## aqueous [Zn(NO3)(H2O)5]⁺, octahedral, singlet, ligand bound by 1 O; ligand, in any protonation state: nitrate
B3LYP-D4/C-PCM with no outer waters results
bond length from Zn to the ligand's O: 2.159 Å
shortest bond length from Zn to water: 2.106 Å
longest bond length from Zn to water: 2.129 Å

## aqueous [Zn(SO3)(H2O)5], octahedral, singlet, ligand bound by 1 O; ligand, in any protonation state: sulfite
B3LYP-D4/C-PCM with no outer waters results
bond length from Zn to the ligand's O: 2.042 Å
shortest bond length from Zn to water: 2.145 Å
longest bond length from Zn to water: 2.170 Å